First-principles data

With MACE-MPA-0 (machine-learned potential), we obtain for MnCuAg₂ (P4/mmm, tetragonal) (remark: not the ground state) an elastic stiffness constant C44 of 63.91 GPa, a Poisson's ratio (Voigt–Reuss–Hill average) of 0.360, a longitudinal sound velocity v_l (polycrystalline) of 3.968 km/s, a polycrystalline transverse sound velocity of 1.855 km/s and a θ_D from elastic constants of 247.0 K.
Experiment gives Pt (Fm-3m) a C44 of 76.5 GPa (fcc). Calculations on platinum with PBE yield an elastic stiffness constant C44 of 66.63 GPa.
In the lab, Ag (Fm-3m) shows a C44 of 45.4 GPa (fcc, single crystal, 298 K, adiabatic), a Poisson's ratio of 0.38 (298 K), a longitudinal speed of sound of 3.6 km/s (isotropic), a transverse speed of sound of 1.59 km/s (293 K, isotropic solid) and a Debye temperature of 210 K (fcc, at T near the Debye temperature, x-ray diffraction). With r2SCAN, we obtain for silver an elastic stiffness constant C44 of 45.93 GPa, a Poisson's ratio (Voigt–Reuss–Hill average) of 0.369, a longitudinal sound velocity v_l (polycrystalline) of 3.741 km/s, a polycrystalline transverse sound velocity of 1.705 km/s and a θ_D from elastic constants of 221.2 K.
With PBEsol, we obtain for AuAg2Sn (P-6m2) an elastic stiffness constant C44 of 7.45 GPa, an isotropically averaged Drude plasma energy of 8.351 eV, a free-carrier plasma energy in the ab plane of 8.807 eV, an intraband plasma energy for polarisation parallel to the c axis of 7.357 eV, a directionally averaged resistivity–mean free path product of 9.186 10⁻¹⁶ Ω m² and a basal-plane ρλ of 8.175 10⁻¹⁶ Ω m².
Calculations on LaRu₃Pb₂ (P6/mmm, hexagonal) with PET-OMat-S (machine-learned potential) yield an elastic stiffness constant C44 of 58.22 GPa.
Calculations on Mg₆Zn₂PN (P4/mmm, tetragonal) with PET-OMat-S (machine-learned potential) yield an elastic stiffness constant C44 of 16.61 GPa.
As measured, V (Im-3m) has a C44 of 42.55 GPa (single crystal, 293 K, adiabatic). With MS2, we obtain for V (Im-3m) an elastic stiffness constant C44 of 15.69 GPa.
With PET-MAD-S 1.6 (machine-learned potential), we obtain for ZnHgSeTe (P3m1, trigonal) an elastic stiffness constant C44 of 16.46 GPa, a Poisson's ratio (Voigt–Reuss–Hill average) of 0.318, a longitudinal sound velocity v_l (polycrystalline) of 3.287 km/s, a polycrystalline transverse sound velocity of 1.697 km/s and a θ_D from elastic constants of 184.1 K.